First-principles data

| compound | space group | case | functional | remark | result | measured |
|---|---|---|---|---|---|---|
| CoAg | No. 187 | under biaxial strain of -3% in the (11-20) plane | PBEsol | - | N(E) within ~0.2 eV of EF 1.193 states/eV per atom; mean Fermi velocity ⟨vF⟩ 2.839 10⁵ m/s; degree of spin polarisation around EF -75.36 %; largest on-site spin moment 1.727 μB; half-trace of the in-plane stress tensor (compression negative) -6.186 GPa | - |
| AgO₂ | No. 227 | - | vdW-DF2 | - | V/N 16.9 A^3/atom | - |
| ScBN₂ | No. 187 | using the AlBN₂ cell parameters | r2SCAN+rVV10 | - | N(E) within ~0.2 eV of EF 0.423 states/eV per atom; mean Fermi velocity ⟨vF⟩ 2.495 10⁵ m/s | - |
| tin selenide | - | 2D slab, isotropic in-plane strain of +0.75% | LDA | - | electron affinity (EA) 3.79 eV | - |
| VAsCl | No. 38 | under biaxial strain of -3% in the (100) plane | PBE+D3(BJ) | - | N(E) within ~0.4 eV of EF 0.609 states/eV per atom; degree of spin polarisation around EF 4.69 %; E(ε) − E(0) 15.10 meV/atom; half-trace of the in-plane stress tensor (compression negative) -5.242 GPa | - |
| BaSb₂ | No. 191 | - | PET-MAD-S 1.6 (machine-learned potential) | - | lowest optical-branch frequency at the BZ center (negative for an imaginary mode) -32.37 cm⁻¹ | - |
| Ga₃Al₄P₂As₅ | No. 8 | (010) plane strained biaxially by -3%, remaining dimensions unchanged | LDA | - | theoretical smallest direct gap 1.367 eV | - |
| Sc₂AlGaSiO₈ | No. 8 | - | PBEsol | doubtful | harmonic mean of the directional hole effective masses 2.256 mₑ | - |
| vanadium dioxide | No. 139 | - | PBEsol | - | N(E) within ~0.4 eV of EF 0.512 states/eV per atom; degree of spin polarisation around EF 44.72 %; largest on-site spin moment 0.709 μB | - |
| LaIBr | No. 186 | - | optB88-vdW | doubtful: it includes the strain energy of another functional's geometry | energy relative to the ordered P-6m2 structure -1.064 meV/atom | - |
| YNbPtZn | No. 6 | - | PBEsol | - | N(E) within ~0.2 eV of EF 0.898 states/eV per atom; mean Fermi velocity ⟨vF⟩ 2.484 10⁵ m/s | - |
| Cd3ZnS2Se2 | Pm | +1.5% uniaxial strain along [010] | PBE | - | harmonic mean of the directional hole effective masses 0.249 mₑ; E(ε) − E(0) 0.753 meV/atom; σ (uniaxial, tension positive) 0.695 GPa | - |
| TiAs | P63/mmc | +1% biaxial strain in the (0001) plane | PBE | - | V/N 17.6 A^3/atom | - |
| La₂CrFeO₆ | No. 225 | - | PET-OMat-S (machine-learned potential) | not the ground state | V/N 12.2 A^3/atom | - |
| SiCO₄ | No. 3 | - | r2SCAN | - | theoretical E_gap 7.27 eV | - |
| vanadium disulfide | - | 2D slab, using the VSe₂ cell parameters | HSE06 | - | largest on-site spin moment 1.244 μB | - |
| NbCo₂Al | No. 123 | - | PBE | - | Debye temperature ΘD from the average sound velocity 489.8 K | - |
| In2Ga2NAs3 | Pm | +0.5% biaxial strain in the (100) plane | PBEsol | - | unit-cell parameter a 6.516 Å; unit-cell parameter b 3.889 Å; unit-cell edge length c 6.934 Å; calculated density 5.746 g/cm³; mean NN distance 2.298 Å; shortest In–neighbor distance in the first coordination shell 2.180 Å | - |
| TaMoS2Te2 | P3m1 | at 3 GPa | PBE+D3(BJ) | - | V/N 20.1 A^3/atom | - |
| TiW | No. 221 | - | PBE | - | N(E) within ~0.2 eV of EF 1.686 states/eV per atom; mean Fermi velocity ⟨vF⟩ 4.427 10⁵ m/s; energy per atom referenced to the P4/mmm structure -55.80 meV/atom | - |
| NaLiMg2F6 | Amm2 | at 2.5 GPa | PBEsol | - | V/N 10.1 A^3/atom | - |
| MoVTe4 | P-6m2 | +0.75% biaxial strain in the (0001) plane | rev-vdW-DF2 | - | unit-cell parameter a 3.585 Å; unit-cell edge length c 13.69 Å; calculated density 7.165 g/cm³; mean NN distance 2.721 Å; shortest Te–neighbor distance in the first coordination shell 2.703 Å; longest center-to-vertex distance in the Te coordination polyhedron 2.740 Å | - |
| indium suboxide | No. 224 | - | PBEsol+SOC | - | N(E) within ~0.2 eV of EF 0.525 states/eV per atom; elastic constant C11 76.10 GPa; elastic constant C12 48.80 GPa; elastic constant C44 -9.99 GPa | - |
| Na₄VF₇ | No. 1 | - | r2SCAN | - | net spin moment 0.17 μB/atom | - |
| HgSbSe₂ | No. 166 | - | rVV10 | - | theoretical E_gap 0.00 eV | - |
| Tl2MgZnH6 | Fm-3m | - | HSEsol | doubtful: the step to a band edge, which was taken from another method's bands, may not hold here | theoretical E_gap 1.47 eV | - |
| silicon carbide | No. 44 | under biaxial strain of -4.5% in the (001) plane | PBE | - | unit-cell parameter a 2.969 Å; unit-cell parameter b 14.65 Å; unit-cell edge length c 4.743 Å; calculated density 3.227 g/cm³; mean NN distance 1.733 Å; shortest C–neighbor distance in the first coordination shell 1.561 Å | unstrained SiC (6H, P63mc): density 3210 kg/m³, or 3.21 g/cm³ (300 K) |
| Al₄Te₂SeS | No. 156 | under biaxial strain of +3% in the (0001) plane | PBE+D3(BJ) | - | E(ε) − E(0) 13.56 meV/atom; half-trace of the in-plane stress tensor (compression negative) 2.623 GPa | - |
| MoH | No. 131 | using the TiH cell parameters | TPSS | - | N(E) within ~0.2 eV of EF 0.667 states/eV per atom; mean Fermi velocity ⟨vF⟩ 4.311 10⁵ m/s | - |
| lead tin fluoride | No. 20 | under biaxial strain of -2% in the (010) plane | LDA | - | theoretical smallest direct gap 3.011 eV | unstrained PbSnF4 (fluorite, Fm-3m): band gap 3.5 eV (quenched to room temperature) |
| MoGeSi | No. 107 | under biaxial strain of -3% in the (001) plane | LDA | - | V/N 13.2 A^3/atom | - |
| Mg₄Zn₃O₇ | No. 166 | - | rigid-ion Morse (force field) | - | V/N 9.3 A^3/atom | - |